Simulation summary

SnI4 (P-43m)
functional: r2SCAN+rVV10 shifted to the HSE06 gap
long-wavelength index of refraction: 2.16
optical dielectric constant: 4.67
RI at 589 nm: 2.33
photon energy at which the direct absorption coefficient reaches 1 μm⁻¹: 1.72 eV
computed absorption onset relative to the band gap: 0.05 eV
photon energy at which the direct absorption coefficient reaches 10 μm⁻¹: 3.05 eV
observed: SnI4 (cubic, Pa-3): refractive index = 2.106 (at 589 nm)

VRh2Pt8 (C2/m)
functional: r2SCAN
ħω_p: 4.06 eV
rms electron group velocity at E_F: 2.89 ×10⁵ m/s
ρλ: 9.78 ×10⁻¹⁶ Ω m²
ω_p,min: 3.75 eV
plasma frequency along the direction where it is highest: 4.41 eV
ρλ product along the best axis: 8.50 ×10⁻¹⁶ Ω m²

La12Ga5Sn (Immm)
functional: r2SCAN
mean Bader basin volume V_Bader of La: 31.0 Å3
mean Bader basin volume V_Bader of Ga: 31.4 Å3
mean Bader basin volume V_Bader of Sn: 51.5 Å3

Sc3InO (Cmcm)
functional: r2SCAN
imaginary part of the interband dielectric function at 3 eV: 8.1
imaginary part of the interband dielectric function at 5 eV: 6.7

Na2ZnAlF7 weberite
functional: r2SCAN
magnitude of e²qQ/h at the Al site: 2.04 MHz
frequency of the uppermost Al NQR line: 0.604 MHz

La3Pd6Zn2 (Im-3m)
functional: r2SCAN
average volume per atom: 20.5 Å3/atom

C10H22N4O10 (C2)
functional: HSE06
computed E_g (direct): 4.50 eV
computed energy gap including spin-orbit interaction: 4.44 eV

Nb-1212 (Sr2GdCu2NbO8) (I4/mcm)
functional: r2SCAN+U
average volume per atom: 12.4 Å3/atom